DFT results

Q: What does r²SCAN give for orthorhombic Y2Li2Ge3 [Cmcm, No. 63]?
A: The yttrium 4d density of states at the Fermi energy per eV per yttrium atom is 0.37, the germanium 4s density of states at the Fermi energy per eV per germanium atom is 0.012 and the germanium 4p density of states at the Fermi energy per eV per germanium atom is 0.18.

Task: estimate the r²SCAN result for rhombohedral ZnIr4Zr2Sc [R-3m, No. 166].
Answer: electric field gradient Vzz at Sc -0.30 ×10²¹ V/m², EFG asymmetry parameter η at the Sc site 0.00, Sc quadrupolar coupling constant CQ (absolute value) 1.58 MHz, highest nuclear quadrupole resonance frequency of scandium 0.339 MHz, electric field gradient Vzz at Zr 0.71 ×10²¹ V/m² and EFG asymmetry parameter η at the Zr site 0.00

Task: estimate the r²SCAN result for monoclinic Ag3IrBa6 [P2_1/c, No. 14].
Answer: plasma energy ħω_p 1.45 eV, r.m.s. Fermi speed 2.40 ×10⁵ m/s, ρ0 × λ 60.4 ×10⁻¹⁶ Ω m², minimum plasma frequency 1.27 eV, plasma frequency along the direction where it is highest 1.63 eV and ρλ along the most favorable axis 48.2 ×10⁻¹⁶ Ω m²

Q: What does r2SCAN+rVV10 give for Cs2S [Pnma]?
A: The energy offset between the first and second valence bands is 0.00 eV.

Task: estimate the r²SCAN result for rhombohedral AlZn2La4 [R-3m, No. 166].
Answer: mean Bader atomic volume of lanthanum 28.8 Å³, mean Bader atomic volume of zinc 29.2 Å³ and mean Bader atomic volume of aluminum 28.6 Å³

Q: What does r2SCAN+rVV10 give for monoclinic C2H12MoN6O4 [P2_1/m, No. 11]?
A: The molybdenum 4d occupation number per atom is 3.5, the band center ε_4d − E_VBM of occupied Mo states is -3.31 eV, the carbon 2p occupation number per atom is 1.8, the band center ε_2p − E_VBM of occupied C states is -6.00 eV, the oxygen 2p occupation number per atom is 4.8 and the band center ε_2p − E_VBM of occupied O states is -1.75 eV.

Q: What does r²SCAN give for tetragonal Pt4ScLa2Si3 [P-4m2, No. 115]?
A: The L* is 70, the a* value is 2, the CIE b* is -1 and the metric chroma C*ab is 2.

Task: estimate the r²SCAN result for monoclinic ZnMg11Sr [C2/m, No. 12].
Answer: second-order elastic constant C46 0.3 GPa

Q: What does r²SCAN give for triclinic IrBiAc2O8 [P-1, No. 2]?
A: The effective mass of electrons at an angle of 25° to [11−1] is 18 m0, the electron eff. mass (24° off the (100) normal) is 30 m0 and the effective mass of electrons at an angle of 14° to [011] is 46 m0.

Task: estimate the r²SCAN result for hexagonal AlCdLa3S7 [P6_3, No. 173].
Answer: in-plane (ab) electron effective mass 1.0 m0 and electron effective mass along the c axis 2.4 m0

Task: estimate the r2SCAN+U result for tetragonal CrGdSrO4 [I4mm, No. 107].
Answer: ΔE to next VB (same spin) 0.30 eV

Task: estimate the r2SCAN+rVV10 result for KNaZrCl6 [P-31c].
Answer: avg. Bader charge (K) 0.88 e, avg. Bader charge (Na) 0.88 e, avg. Bader charge (Zr) 2.48 e and avg. Bader charge (Cl) -0.71 e